We ran DFT-r2SCAN on a dilute Au dopant in FeB-type hafnium monosilicide and found that its Si-site substitutional solution enthalpy of Au is 0.02 eV, its solution energy of Au on the Si site at saturation is 0.52 eV, its volume change per Au atom substituting for Si is 8.5 Å^3 and its Eb(Au_Si–vacancy) is -0.26 eV.